Computed values

Calculations on the gas-phase dissociation TiF2(NMe2)⁻ → TiF2 + NMe2⁻ with ωB97M-V//ωB97X-D3(BJ) (remark: not checked against measurements; a ground state's spin is unsure) yield a dissociation energy at 0 K of 3.63 eV.
With HSE06, we obtain for the B_Al-Mg_Al associate in wurtzite aluminium nitride (space group P6_3mc) (minimum-energy configuration at every charge state) (remark: its two charges lie on unlike sites or axes; not checked against measurements) a Fermi level above EV at which the stable charge state changes between 0 and -1, for a hydrostatic volume change of -1.5% of 1.212 eV, a Fermi level above EV at which the stable charge state changes between 0 and -1, for a hydrostatic volume change of +1.5% of 1.443 eV, a CTL (0/-1) referenced to the valence band edge, -2% in-plane biaxial strain on (001) of 1.261 eV, a CTL (0/-1) referenced to the valence band edge, +2% in-plane biaxial strain on (001) of 1.410 eV, a CTL (0/-1) from the valence band edge at -1% strain, [100] uniaxial loading, most favourable orientation of 1.370 eV and a CTL (0/-1) from the valence band edge at +1% strain, [100] uniaxial loading, most favourable orientation of 1.359 eV.
With DD-PBE0, we obtain for oxygen interstitial (O_i) in amorphous InGaZnO4 (at a site where it rests at charge 0 as a peroxide ion, with O bonded to Ga at 1.91 Å, Ga at 2.08 Å, and O bonded to Zn at 2.00 Å, In at 2.17 Å, Fermi level at the conduction band minimum, against ½O2) (remark: a learned potential made the glass; not checked against measurements, and a related check on crystals missed; one site in one model) an E_f (q = 0) of 1.09 eV.
With optB88-vdW//rev-vdW-DF2, we obtain for cyclo-C(CO)CCHCHCH adsorbed on Pt(111) (remark: the same calculation in rev-vdW-DF2 missed its lab check) an E_f [H2O(g)/CH4(g)/H2(g) reference] of 7.09 eV.
With optB88-vdW//rev-vdW-DF2, we obtain for CHCCHCC adsorbed on Al/Ir-terminated IrAl(110) (remark: the same calculation in rev-vdW-DF2 missed its lab check) a formation energy with CH4(g) and H2(g) as reference states of 7.20 eV.
Calculations on AlHMe2 adsorbed on Si(100)-(2×1), with one Cl on each dimer atom (coverage 0.85 per nm², intact) with r2SCAN+rVV10 (remark: at best metastable, as a reacted form is lower in r2SCAN+rVV10) yield a Bader charge on the adsorbate (net, positive for electron loss) of 0.07 e and a change in vacuum level on adsorption of -0.02 eV.
Calculations on the B_Si-Na_i associate in α-quartz silicon dioxide (charge +1, C1 symmetry, local vibrational mode: the 3rd highest of 4, in a phonon gap) with HSE06 at r2SCAN's lattice (remark: its lab check passed, but had no case like this) yield a harmonic wavenumber of 926 1/cm.
With r2SCAN+rVV10, we obtain for the etch step *NH + HF(g) → F (on 1 Ga) + *NH-H (HF splitting its H-F bond) on GaN(10-10) surface passivated with one fluorine atom on every top-layer gallium and one hydrogen atom on every top-layer nitrogen (0.99 nm² surface cell) (remark: not checked against measurements) an energy of adsorption before reaction (negative = favourable) of -0.63 eV and a reaction energy from separated reactants to product of 0.71 eV.
With RPBE//rev-vdW-DF2, we obtain for NH2NH adsorbed on Ru(0001) (remark: the same calculation in rev-vdW-DF2 missed its lab check) a formation energy with NH3(g) and H2(g) as reference states of 1.09 eV.
With harmonic transition-state theory on RPBE//rev-vdW-DF2, we obtain for the reaction Mo(acac)* → Mo* + acac* on Mo(110) (acac: acetylacetonate) (remark: the barrier may be far too high, as the path may not begin at the reactant's lowest pose) a log10 kf(200 °C) in s⁻¹ of 4.6, a log10 kf(300 °C) in s⁻¹ of 6.0, a log10 kf(400 °C) in s⁻¹ of 6.9 and a base-10 logarithm of the per-site reverse rate constant in s⁻¹ at 300 °C and unit coverages of 5.3.
With LDA, we obtain for polar orthorhombic (Pca21) HfO2 with Mg on 6.25% of the cation sites and compensating vacancies on 3.12% of the O sites (zero stress, single Hf30Mg2O62 SQS, single domain, axis 1 ∥ long axis, axis 3 ∥ P (fluorite reference)) (remark: not checked against measurements) an elastic stiffness constant C11 of 386 GPa, an elastic stiffness constant C22 of 394 GPa, an elastic stiffness constant C33 of 402 GPa, an elastic stiffness constant C23 of 138 GPa, an elastic stiffness constant C13 of 126 GPa and an elastic stiffness constant C12 of 158 GPa.
Calculations on a surface Si atom (bonded to 2 Si and Ge, and to N of the adsorbate; 0.6 Å below the adsorbate-free surface's top heavy atom) beside intact adsorbed pyridine on bare Si0.5Ge0.5(100), with buckled dimers (p(2×2)) (coverage 0.82 per nm²) with r2SCAN ΔSCF on r2SCAN+rVV10 geometries (remark: one random arrangement of the alloy) yield a Si 2p3/2 core-level binding energy (CLBE, from the surface's pre-adsorption vacuum level, aligned to one measured peak) of 104.78 eV, a silicon 2p3/2 core-electron binding energy shift (ΔCEBE) from the same level in the substrate of 0.57 eV, an initial-state Si 2p3/2 chemical shift referenced to the substrate signal of 0.38 eV and a Si 2p3/2 core-level shift from the substrate line (final-state part only) of 0.19 eV.